{"compound": "CaZn2In", "space_group": "Pmma", "method": "DFT (r2SCAN)", "nearest-neighbour spacing d(Zn–Zn) [Å]": 2.60, "minimum zinc–indium bond distance d_min [Å]": 2.89, "minimum calcium–zinc bond distance d_min [Å]": 3.03}
{"compound": "yttrium pyrogermanate", "space_group": "P-1", "method": "DFT (r2SCAN)", "minimum germanium–oxygen bond distance d_min [Å]": 1.72, "minimum yttrium–oxygen bond distance d_min [Å]": 2.22}
{"compound": "TiVO4", "space_group": "P1", "method": "r2SCAN+U", "minimum vanadium–oxygen bond distance d_min [Å]": 1.74, "minimum titanium–oxygen bond distance d_min [Å]": 1.86}
{"compound": "LiPb2CeS4", "space_group": "P2/m", "method": "DFT (r2SCAN)", "minimum lithium–sulfur bond distance d_min [Å]": 2.79, "minimum cerium–sulfur bond distance d_min [Å]": 2.82, "minimum lead–sulfur bond distance d_min [Å]": 2.96}
{"compound": "MnFe2I6Br2", "space_group": "P-3", "method": "r2SCAN+U+rVV10", "minimum iron–bromine bond distance d_min [Å]": 2.29, "minimum iron–iodine bond distance d_min [Å]": 2.59, "minimum manganese–iodine bond distance d_min [Å]": 2.89}
{"compound": "La3Cu2S6", "space_group": "I4/mmm", "method": "DFT (r2SCAN)", "minimum copper–sulfur bond distance d_min [Å]": 2.31, "minimum lanthanum–sulfur bond distance d_min [Å]": 2.82}
{"compound": "Cs3AgCu2Cl8", "space_group": "C2/m", "method": "r2SCAN+rVV10", "minimum copper–chlorine bond distance d_min [Å]": 2.16, "minimum silver–chlorine bond distance d_min [Å]": 2.60, "minimum cesium–chlorine bond distance d_min [Å]": 3.30}
{"compound": "La2IrPdGe4", "space_group": "Amm2", "method": "DFT (r2SCAN)", "minimum iridium–germanium bond distance d_min [Å]": 2.42, "minimum palladium–germanium bond distance d_min [Å]": 2.47, "minimum lanthanum–germanium bond distance d_min [Å]": 3.27}
{"compound": "KIn3Cl4", "space_group": "P2/c", "method": "r2SCAN+rVV10", "minimum indium–chlorine bond distance d_min [Å]": 2.74, "minimum potassium–chlorine bond distance d_min [Å]": 3.08}
{"compound": "MgTiPd14", "space_group": "P4/mmm", "method": "DFT (r2SCAN)", "minimum titanium–palladium bond distance d_min [Å]": 2.72, "nearest-neighbour spacing d(Pd–Pd) [Å]": 2.74, "minimum magnesium–palladium bond distance d_min [Å]": 2.75}
{"compound": "Sr5Bi3O", "space_group": "I4/mcm", "method": "r2SCAN+rVV10", "minimum strontium–oxygen bond distance d_min [Å]": 2.36, "minimum strontium–bismuth bond distance d_min [Å]": 3.39}
{"compound": "Sc4Pt2Cu3", "space_group": "P-3m1", "method": "DFT (r2SCAN)", "nearest-neighbour spacing d(Cu–Cu) [Å]": 2.57, "minimum scandium–platinum bond distance d_min [Å]": 2.67, "minimum scandium–copper bond distance d_min [Å]": 2.76}
{"compound": "MgIr2Sn2", "space_group": "P-3m1", "method": "DFT (r2SCAN)", "minimum iridium–tin bond distance d_min [Å]": 2.67, "minimum magnesium–iridium bond distance d_min [Å]": 2.75}
{"compound": "K2TlS2", "space_group": "Cmc2_1", "method": "r2SCAN+rVV10", "minimum thallium–sulfur bond distance d_min [Å]": 2.71, "minimum potassium–sulfur bond distance d_min [Å]": 3.07}
{"compound": "La2RuP", "space_group": "Amm2", "method": "DFT (r2SCAN)", "minimum ruthenium–phosphorus bond distance d_min [Å]": 2.53, "minimum lanthanum–phosphorus bond distance d_min [Å]": 3.05, "minimum lanthanum–ruthenium bond distance d_min [Å]": 3.05}
{"compound": "U2Ir2Sn", "space_group": "P4/mbm", "method": "DFT (r2SCAN)", "minimum uranium–iridium bond distance d_min [Å]": 2.78, "minimum iridium–tin bond distance d_min [Å]": 2.98}
{"compound": "Zr4Ru5Al", "space_group": "P4/mmm", "method": "DFT (r2SCAN)", "minimum ruthenium–aluminum bond distance d_min [Å]": 2.70, "minimum zirconium–ruthenium bond distance d_min [Å]": 2.76}
{"compound": "Li2Mg2PdAuGa2", "space_group": "P-4m2", "method": "DFT (r2SCAN)", "minimum lithium–gallium bond distance d_min [Å]": 2.67, "minimum palladium–gallium bond distance d_min [Å]": 2.67, "minimum lithium–magnesium bond distance d_min [Å]": 2.70, "minimum magnesium–gold bond distance d_min [Å]": 2.74}
{"compound": "HoNiAl4", "space_group": "Cmcm", "method": "DFT (r2SCAN)", "minimum nickel–aluminum bond distance d_min [Å]": 2.29, "nearest-neighbour spacing d(Al–Al) [Å]": 2.59, "minimum holmium–aluminum bond distance d_min [Å]": 2.98}
{"compound": "VIr4Ga3", "space_group": "I4/mmm", "method": "DFT (r2SCAN)", "minimum iridium–gallium bond distance d_min [Å]": 2.62, "minimum vanadium–iridium bond distance d_min [Å]": 2.62}
{"compound": "BaPdBi2", "space_group": "Cmcm", "method": "r2SCAN+rVV10", "minimum palladium–bismuth bond distance d_min [Å]": 2.72, "minimum barium–bismuth bond distance d_min [Å]": 3.68}
{"compound": "Ca2Cu3In", "space_group": "Fmmm", "method": "DFT (r2SCAN)", "nearest-neighbour spacing d(Cu–Cu) [Å]": 2.42, "minimum copper–indium bond distance d_min [Å]": 2.61, "minimum calcium–copper bond distance d_min [Å]": 3.07, "minimum calcium–indium bond distance d_min [Å]": 3.20}
{"compound": "Ca2PdGe2", "space_group": "C2/m", "method": "DFT (r2SCAN)", "minimum palladium–germanium bond distance d_min [Å]": 2.54, "nearest-neighbour spacing d(Ge–Ge) [Å]": 2.55, "minimum calcium–germanium bond distance d_min [Å]": 3.07}
{"compound": "Mn5Si3-type Zr5Si3", "space_group": "P6_3/mcm", "method": "DFT (r2SCAN)", "minimum zirconium–silicon bond distance d_min [Å]": 2.73, "nearest-neighbour spacing d(Zr–Zr) [Å]": 2.79}